Calculated properties

Mn$_{2}$Ge (space group P6$_{3}$/mmc), ε$_{biax}$ = -1% in the (0001) plane by DFT (r2SCAN) -> lattice constant a 4.203 Å, lattice constant c 5.296 Å, density 7.480 g/cm³, mean distance to the nearest neighbour 2.501 Å, shortest distance from Ge to its first shell of neighbours 2.427 Å, longest distance from Ge to its first shell of neighbours 2.764 Å
In6N3PAs2 (space group P31m), at 6 GPa by DFT (r2SCAN) -> lattice constant a 6.555 Å, lattice constant c 6.390 Å, density 6.368 g/cm³, mean distance to the nearest neighbour 2.250 Å, shortest distance from N to its first shell of neighbours 2.139 Å, longest distance from N to its first shell of neighbours 2.252 Å
Na$_{4}$AgCl$_{5}$ (space group R$\bar{3}$m) by DFT (r2SCAN) -> lattice constant a 3.967 Å, lattice constant c 48.23 Å, density 2.857 g/cm³, mean distance to the nearest neighbour 2.796 Å
rubidium bisulfide (RbHS) (space group Cmcm), ε$_{biax}$ = -2% in the (001) plane by DFT (r2SCAN) -> lattice constant a 4.863 Å, lattice constant b 7.062 Å, lattice constant c 8.840 Å, density 2.593 g/cm³, mean distance to the nearest neighbour 2.001 Å, shortest distance from S to its first shell of neighbours 1.347 Å
Li4OBr2 (space group I4/mmm) by hybrid DFT (HSE06) -> lattice constant a 3.903 Å, lattice constant c 13.80 Å, density 3.218 g/cm³, mean distance to the nearest neighbour 2.155 Å
ordered In$_{0.25}$Al$_{0.75}$As (space group P$\bar{4}$3m) by DFT (r2SCAN) -> lattice constant a 5.779 Å, density 4.263 g/cm³, mean distance to the nearest neighbour 2.486 Å
BaMnRhP2 (space group I-4m2) by DFT (r2SCAN) -> lattice constant a 3.938 Å, lattice constant c 12.37 Å, density 6.184 g/cm³, mean distance to the nearest neighbour 2.501 Å
ordered Sc$_{0.5}$Ga$_{0.25}$Al$_{0.25}$N (space group P2/m) by DFT (r2SCAN) -> lattice constant a 5.253 Å, lattice constant b 3.079 Å, lattice constant c 5.338 Å, density 4.962 g/cm³, mean distance to the nearest neighbour 2.131 Å, β of the conventional cell 109.8 °
TiNbCu$_{4}$ (space group Immm) by DFT (r2SCAN) -> lattice constant a 4.249 Å, lattice constant b 5.068 Å, lattice constant c 7.365 Å, density 8.269 g/cm³, mean distance to the nearest neighbour 2.480 Å, mean distance from Nb to its 14 nearest neighbours 2.730 Å
ordered In$_{0.25}$Al$_{0.75}$Se (space group P6$_{3}$mc), under 1.5 GPa by r2SCAN+D3(BJ) -> lattice constant a 3.771 Å, lattice constant c 32.21 Å, density 4.283 g/cm³, mean distance to the nearest neighbour 2.481 Å, shortest distance from Al to its first shell of neighbours 2.443 Å, longest distance from Al to its first shell of neighbours 2.639 Å
ordered AlP$_{0.25}$As$_{0.75}$ (space group Amm2), under 4 GPa by DFT (r2SCAN) -> lattice constant a 3.918 Å, lattice constant b 7.835 Å, lattice constant c 11.08 Å, density 3.552 g/cm³, mean distance to the nearest neighbour 2.381 Å, shortest distance from As to its first shell of neighbours 2.402 Å
Ga2AlSb3 (space group F222) by DFT (r2SCAN) -> lattice constant a 3.128 Å, lattice constant b 7.753 Å, lattice constant c 23.22 Å, density 6.273 g/cm³, mean distance to the nearest neighbour 2.828 Å, mean distance from Sb to its 6 nearest neighbours 2.941 Å